{"formula": "rhombohedral SnP2S6", "sg": "R3, rhombohedral", "xc": "G0W0 with the Bethe-Salpeter equation (from r²SCAN)", "energy of the lowest direct exciton by G0W0 and the Bethe-Salpeter equation [eV]": 2.43, "calculated binding energy of the exciton that the optical gap counts [eV]": 0.34}
{"formula": "triclinic LiSi3BO8", "sg": "P1, triclinic", "xc": "G0W0 with the Bethe-Salpeter equation (from r²SCAN)", "energy of the lowest direct exciton by G0W0 and the Bethe-Salpeter equation [eV]": 8.46, "calculated binding energy of the exciton that the optical gap counts [eV]": 0.62}
{"formula": "tetragonal K3VO4 (tripotassium orthovanadate)", "sg": "I-42m, tetragonal", "xc": "G0W0 with the Bethe-Salpeter equation (from r²SCAN)", "energy of the lowest direct exciton by G0W0 and the Bethe-Salpeter equation [eV]": 3.94, "calculated binding energy of the exciton that the optical gap counts [eV]": 2.95}
{"formula": "monoclinic LiBe4In4Al5Si6N20", "sg": "Pc, monoclinic", "xc": "G0W0 with the Wannier-Mott model (from r²SCAN)", "remark": "with the binding by the Wannier-Mott model", "energy of the lowest direct exciton by G0W0 and the Bethe-Salpeter equation [eV]": 4.99}